r2SCAN+rVV10 predicts that polar orthorhombic (Pca21) ZrO2 with Ta on 12.5% of the cation sites and compensating vacancies on 3.12% of the cation sites (stress-free, one quasi-random Zr27Ta4O64 cell, uniform polarization reversal with the polar and spacer layers swapping roles) (remark: this method missed its lab check; real films switch at far lower fields) has an intrinsic coercive field from the path's steepest slope (forward) of 7.6 MV/cm and an intrinsic coercive field from the path's steepest slope (backward) of 7.5 MV/cm.

r2SCAN meta-GGA predicts that a Ga atom (bonded to 4 O; 2.75 Å from the defect) at an O vacancy (charge +2; the missing O was bonded to 1 In and 2 Ga; nearest metals In at 2.1 Å, Ga at 2.6 Å, Ga at 2.7 Å, Zn at 3.2 Å and In at 3.3 Å) in amorphous In-Ga-Zn oxide (In:Ga:Zn = 2:1:1) (remark: not checked against measurements; a learned potential made the glass; without the cell's charged background, about 0.2 eV higher per unit of positive charge; with the core hole its sign may differ) has an initial-state Ga 1s binding-energy shift (relative to its element's mean in the defect-free film) of 0.28 eV and an initial-state Ga 1s binding-energy shift (relative to the same atom without the defect) of 0.22 eV.

PBEsol ΔSCF on r2SCAN+rVV10 geometries predicts that an O atom (in C9H17HfN2O3; bonded to O and C; accepting an H bond from O) of the adsorbed product of the step O-Hf(C5H5)(NMe2)2* + O3 → O-Hf(C5H5)(NMe2)(NMeCH2-OOOH)* (earlier: HfCp(NMe2)3 binds at O-H and loses NMe2 as HNMe2) on α-cristobalite SiO2(101) surface with 4.9 single silanol groups per nm² (coverage 0.61 per nm²) (remark: its lab check passed, but had no case like this; the product may have lower forms; less sure, as electrons probably drifted into a level that the hole pulls down) has a core-level O 1s binding energy (from the vacuum level of the adsorbate-free surface, calibrated to one measured line) of 539.21 eV and a core-level O 1s binding-energy shift (relative to the substrate's own line) of 1.27 eV.

r2SCAN+rVV10 gives the etch reaction MgF2(s) + 2 H2(g) → MgH2(g) + 2 HF(g) of crystalline MgF2 (P42/mnm) an overall reaction energy per atom removed of 7.86 eV.

harmonic transition-state theory on rev-vdW-DF2 predicts that the bimolecular surface reaction of MoO2I2 and AlH2 adsorbates to AlH2I and MoO2I adsorbates on the (110) face of molybdenum (remark: this method missed its lab check on barriers; a bond is so stretched that an adsorbate may be little more than its pieces; no saddle, and the path may rise further) has a log10 of the backward rate constant in s⁻¹ (300 °C, per site at unit coverages) of 0.6.

r2SCAN meta-GGA predicts that RuAl (CsCl prototype), Σ3 (111)[1-10] symmetric tilt grain boundary, S on Al site (most stable site, one solute atom per 0.62 nm²) has a shortest S-Ru distance from the solute of 2.28 Å, a shortest S-Al distance from the solute of 3.07 Å, a Bader charge of the S solute of -0.60 e and a Voronoi volume of the S solute of 13.3 Å³.

transition-state theory on HSE06-D3(BJ)//r2SCAN+rVV10 predicts that HfI4 adsorbed on a full inhibitor layer of bis(dimethylamino)dimethylsilane (bound by SiMe2(NMe2)2 + H* → SiC4H12N* + C2H7N; 1.7 per nm²) on a-HfO2 (6.7 OH/nm²) (1.19 nm² cell, gas at 10 Pa) (remark: not checked against measurements; one patch of a glass that a learned potential made; with estimated vibrations) has a log10 of the equilibrium fractional coverage by the intact molecule, ignoring reactions (250 °C) of -5.5.

DFT (PBEsol) gives the band of the symmetric N-H stretch of NH2 bonded to Si (the lower in wavenumber of 2 such; one mode per cell) at the reacting site after the step N-H* + MoO2Cl2 → N-MoO2Cl* + HCl on Si(100)-2×1 saturated with one NH2 and one H per dimer (NH2 groups aligned on one side of the row) (1.2 nm² cell) (remark: the product may have lower forms) a mean length of the stretching bonds of 1.026 Å.

r2SCAN meta-GGA gives an O atom (bonded to 3 In; 2.77 Å from the defect) at an O vacancy holding two H (charge +2; as one H on metal and a hydroxyl; the missing O was bonded to 2 In and 2 Zn; nearest metals Zn at 1.7 Å, Zn at 1.9 Å, In at 2.9 Å, In at 3.4 Å and Ga at 3.5 Å) in a-InGaZnO4 model prepared by cooling at 270 K/ps (remark: not checked against measurements; a learned potential made the glass; includes a lasting rearrangement of the glass; without the cell's charged background, about 0.2 eV higher per unit of positive charge; with the core hole its sign may differ) an initial-state O 1s binding-energy shift (relative to its element's mean in the defect-free film) of -0.73 eV and an initial-state O 1s binding-energy shift (relative to the same atom without the defect) of -0.13 eV.

RPBE gives NH3 adsorbate on the clean (0001) surface of titanium (coverage 0.84 per nm², intact) (remark: the slab's magnetism is unchecked) a shortest bond from adsorbate N to surface Ti of 2.26 Å.

r2SCAN+rVV10 predicts that a C atom (bonded to 2 H, C and Ga; one of 3 alike) of gaseous triethylgallium (GaEt3) (isolated molecule) has a bond length C-H of 1.10 Å, a bond length C-C of 1.53 Å and a bond length C-Ga of 1.97 Å.

r2SCAN ΔSCF gives a Hf atom (bonded to 4 O at 1.99 to 2.26 Å and 1 Ti at 3.10 Å; 2.5 Å into the monoclinic HfO2(001) from the electrode's outer plane) in a stack of TiN(111)/HfO2(001)/TiN(111) heterostructure with HfO2 in the monoclinic phase (remark: atoms' shifts narrowly missed their lab check; one small model of the interface; a final state screened by an electron from the metal, up to 1 eV under the poorly screened one; the oxide's binding energies are probably too high) a difference of the Hf 4f binding energy from that of gaseous HfF4 (the solid's counted from the Fermi level, and the gas's from the vacuum level) of -9.37 eV.